Simulation summary

[RPBE//rev-vdW-DF2] the reaction CH3CCHC(CH)O* → CH3CCHC(C)O* + H* on Mo(321) (remark: not checked against measurements): reaction energy with each species adsorbed separately = -0.81 eV
[r²SCAN] amorphous-phase InGaZnO4, Ga atom (bonded to 4 O; 3.03 Å from the defect) at interstitial H (charge -1; as H on metal; nearest metals In at 1.8 Å, Zn at 2.0 Å, Ga at 2.9 Å, Ga at 3.0 Å and Ga at 3.2 Å) (remark: not checked against measurements; a learned potential made the glass; usually not the lowest form at this charge; includes a lasting rearrangement of the glass; without the cell's charged background, about 0.2 eV higher per unit of positive charge; with the core hole its sign may differ): initial-state ΔBE(Ga 1s) vs. the Ga mean in the defect-free film = -0.38 eV, change in the atom's initial-state Ga 1s binding energy on introducing the defect = -0.06 eV
[PBEsol on HSE06 geometries] monoclinic hafnium(IV) oxide, native O interstitial, charge +1, spin 1/2, about C1 symmetry, nucleus: O with 1 O at 1.38 Å and 3 Hf at 2.17 to 2.34 Å, 1.38 Å from the atom with the most spin: isotropic ¹⁷O hyperfine constant A_iso = -9.31 MHz, anisotropic ¹⁷O hyperfine coupling constant b (A∥ = a + 2b) = -27.2 MHz, ¹⁷O nuclear quadrupole coupling e²Qq/h = -14.4 MHz, Voronoi atomic spin population ρ = 0.146 electrons
[LDA] B3-type GaN with cation-site occupancies of 8.33% Ca and 8.33% Ge, fully relaxed, single Ga40Ca4Ge4N48 SQS (remark: the same calculation in HSE06 missed its lab check): calculated band gap E_g (counting any defect levels) = 1.4 eV